When the (100) facet of gadolinium cuprate (I4/mmm, no. 139) (3.9 Å film) is calculated with HSE06, the magnetic moment is 2.1 μB/atom.

We ran LDA on MnSc2MgO6 (R-3, no. 148) and found that its magnetic moment is 0.3 μB/atom.

We ran HISS on Al4CoIr5 (P4/mmm, no. 123) and found that its magnetic moment is 0.3 μB/atom.

When the (010) facet of blossite (copper(II) pyrovanadate) (15.2 Å film) is calculated with HISS (remark: not the ground state), the magnetic moment is 0.2 μB/atom.

When the (001) surface of Fe4Pt3Pd2 (C2/m) (7.7 Å film) is calculated with TM, the magnetic moment is 1.6 μB/atom.

We ran PBEsol on the (11-20) facet of PtTmP (P-6m2, no. 187) (4.1 Å film) and found that its magnetic moment is 0.5 μB/atom.

We ran PBEsol on the (001) facet of Ni2Mn (I41/amd, no. 141) (10.8 Å film) and found that its magnetic moment is 1.5 μB/atom.

When the (010) surface of SrNiF4 (Cmc21) (7.2 Å film) is calculated with PBEsol (remark: not the ground state), the magnetic moment is 0.3 μB/atom.